DFT results

formula & symmetry & case & theory & remark & result \\
\hline
AuSb$_{3}$O$_{6}$ & P2/m, #10 & at 5 GPa & WC & doubtful & hole effective mass (harmonic mean over directions) 2.656 m_0 \\
Sn$_{2}$PtS$_{6}$ & C2/m, #12 & - & r2SCAN+D3(BJ) & - & hole effective mass (harmonic mean over directions) 0.843 m_0 \\
CoPtNiSi₃ & No. 25 & - & DFT (PBEsol) & - & formation energy from the elements -0.4 eV atom⁻¹ \\
CoCu & C2, #5 & - & EAM (force field) & - & volume per atom 11 A^3/atom \\
Y$_{2}$Ni$_{2}$CGe$_{2}$ & C2/m, #12 & at 16 GPa & r2SCAN meta-GGA & - & unit-cell edge length a 10.38 Å; b lattice parameter 3.823 Å; cell parameter along the c axis 6.560 Å; mass density 7.375 g/cc; mean NN distance 2.125 Å; shortest bond length from Ge to its first coordination sphere 2.276 Å \\
NbMo$_{2}$O$_{6}$ & P4$_{2}$/mnm, #136 & - & mBEEF & doubtful: it includes the strain energy of another functional's geometry & formation energy from the elements -2.3 eV atom⁻¹ \\
Ga$_{2}$Al$_{6}$N$_{6}$AsP & Cm, #8 & +2% uniaxial strain along [100] & HSE06 hybrid DFT & - & computed E$_{g}$ 0.3 eV \\
ordered Mg$_{2}$PdGa$_{0.5}$Al$_{0.5}$ & P$\bar{6}$2m, #189 & - & MS-B86bl & doubtful: it includes the strain energy of another functional's geometry & total-energy difference E − E(ordered P$\bar{6}$m2) -2.639 meV atom⁻¹ \\
HfPtVS$_{6}$ & P312, #149 & - & r2SCAN+D3(BJ) & - & spin polarisation in the vicinity of the Fermi level 89.95 %; maximum local spin moment 1.246 μB \\
Rh6CoPt & Cmmm & - & DFT (PBEsol) & - & polycrystalline longitudinal sound velocity 6.000 km s⁻¹; v$_{t}$ (polycrystal) 3.377 km s⁻¹; elastic-constant Debye temperature T$_{D}$ 470.9 K \\
Mo4IrRhAl6 & P-3m1 & - & PET-OMAD-S (machine-learned potential) & - & softest optical mode frequency at q = 0 (negative if unstable) 82.16 cm-1 \\
FePtCo$_{14}$ & Amm2, #38 & - & EAM (force field) & - & arithmetic mean of the Voigt and Reuss shear moduli 58.79 GPa; VRH Young's modulus 159.3 GPa; Poisson's ratio (Voigt–Reuss–Hill average) 0.355; polycrystalline longitudinal sound velocity 5.142 km s⁻¹; v$_{t}$ (polycrystal) 2.438 km s⁻¹; elastic-constant Debye temperature T$_{D}$ 364.0 K \\
FePd$_{2}$Ni & P2/m, #10 & - & vdW-DF-C09 & - & volume per atom 13 A^3/atom \\
Lu$_{3}$CuGeS$_{7}$ & P6$_{3}$, #173 & at 10 GPa & r2SCAN meta-GGA & - & volume per atom 18 A^3/atom \\
C$_{6}$H$_{8}$Al$_{2}$O$_{4}$ & P$\bar{1}$, #2 & +2% uniaxial strain along [001] & PET-OMat-S+D3(BJ) (machine-learned potential) & - & volume per atom 9 A^3/atom \\
BaY$_{2}$Hg$_{4}$ & Immm, #71 & - & HSE06 hybrid DFT & - & D(E) averaged from about 0.2 eV below to about 0.2 eV above E$_{F}$ 0.595 states/eV per atom \\
C$_{14}$H$_{14}$N$_{4}$O$_{6}$ & P$\bar{1}$, #2 & at 1 GPa & rVV10 & - & m$_{e}$* 3.65 m_0 \\
Li$_{2}$TeF$_{6}$ & P$\bar{3}$1c, #163 & - & r2SCAN meta-GGA & - & volume per atom 12 A^3/atom \\
RuPd$_{4}$NiSi$_{3}$ & Amm2, #38 & - & PBEsol+DMFT & - & largest long-lived d-shell local moment in the paramagnetic state 0.211 μB; maximum equal-time d-shell moment 1.448 μB; QP mass enhancement 1.143 \\
Hf$_{3}$InP & Cmcm, #63 & +2.4% uniaxial strain along [010] & HSE06 hybrid DFT & - & D(E) averaged from about 0.2 eV below to about 0.2 eV above E$_{F}$ 0.538 states/eV per atom \\
CoSnBiSb & Pm & - & mBEEF & - & D(E) averaged from about 0.2 eV below to about 0.2 eV above E$_{F}$ 0.471 states/eV per atom; spin polarisation in the vicinity of the Fermi level -20.33 %; maximum local spin moment 1.631 μB \\
CrPt$_{4}$NiP & P4/mmm, #123 & - & r2SCAN+rVV10 & - & computed E$_{g}$ 0.0 eV \\
zincblende Si$_{0.5}$Ge$_{0.5}$ & F$\bar{4}$3m, #216 & +2% uniaxial strain along [001], other dimensions held & r2SCAN meta-GGA & - & m$_{e}$* 0.27 m_0 \\
1T-VTe$_{2}$ & P$\bar{3}$m1, #164 & -3% biaxial strain in the (0001) plane & rev-vdW-DF2 & - & out-of-plane strain ε$_{⊥}$ for the (0001) orientation 5.192 % \\
Sc$_{2}$Rh$_{4}$Cu$_{2}$B & I4/mmm, #139 & - & r2SCAN meta-GGA & - & unit-cell edge length a 5.715 Å; cell parameter along the c axis 7.492 Å; mass density 8.678 g/cc; mean NN distance 2.196 Å \\
CsRbNaYCl$_{6}$ & F$\bar{4}$3m, #216 & -1.6% biaxial strain in the (001) plane & r2SCAN meta-GGA & - & computed E$_{g}$ 5.6 eV \\
CrMn2I6 & C2/m & +0.5% biaxial strain in the (001) plane & rev-vdW-DF2 & - & maximum local spin moment 4.333 μB; strain-induced change in total energy 0.270 meV atom⁻¹; ⟨σ$_{∥}$⟩ (tension positive) 0.288 GPa \\
Cs$_{2}$RbAsF$_{6}$ & Fm$\bar{3}$m, #225 & +1.2% biaxial strain in the (110) plane & MACE-MPA-0 (machine-learned potential) & - & volume per atom 22 A^3/atom \\
Os$_{4}$FeGa$_{5}$ & P4/mmm, #123 & +0.8% biaxial strain in the (110) plane & PBEsol+DMFT & - & largest long-lived d-shell local moment in the paramagnetic state 0.965 μB; maximum equal-time d-shell moment 1.946 μB; QP mass enhancement 1.438 \\
Tl$_{2}$CdTe$_{2}$ & P2$_{1}$/m, #11 & - & PET-OMat-S (machine-learned potential) & - & arithmetic mean of the Voigt and Reuss shear moduli 6.50 GPa; VRH Young's modulus 16.70 GPa; Poisson's ratio (Voigt–Reuss–Hill average) 0.285; polycrystalline longitudinal sound velocity 1.786 km s⁻¹; v$_{t}$ (polycrystal) 0.979 km s⁻¹; elastic-constant Debye temperature T$_{D}$ 96.64 K \\
FePbTeO6 & P-31m & - & mBEEF & doubtful: it includes the strain energy of another functional's geometry & total-energy difference E − E(ordered P312) 148.9 meV atom⁻¹ \\
Mo$_{2}$Ru$_{3}$Co$_{3}$ & Amm2, #38 & - & PET-OMat-S (machine-learned potential) & - & bulk modulus B$_{0}$ 249 GPa \\